Q: What does r²SCAN+rVV10 give for K$_4$Mg$_3$Cl$_{10}$ [I4/mmm]?
A: The nearest-neighbour bond length d(Mg–Cl) is 2.45 Å and the nearest-neighbour bond length d(K–Cl) is 3.06 Å.

Task: estimate the r2SCAN result for BaPd$_8$P$_2$ [C2/m].
Answer: nearest-neighbour bond length d(Pd–P) 2.26 Å and nearest-neighbour bond length d(Ba–Pd) 3.26 Å

Q: What does r²SCAN+rVV10 give for Sr$_2$Ni$_2$Si [R$\bar{3}$m]?
A: The nearest-neighbour bond length d(Ni–Si) is 2.35 Å and the nearest-neighbour bond length d(Sr–Ni) is 2.91 Å.

Q: What does r2SCAN give for SrCa2Mg9 [R-3m]?
A: The Mg–Mg nearest-neighbor distance is 3.08 Å, the nearest-neighbour bond length d(Ca–Mg) is 3.60 Å and the nearest-neighbour bond length d(Sr–Mg) is 3.60 Å.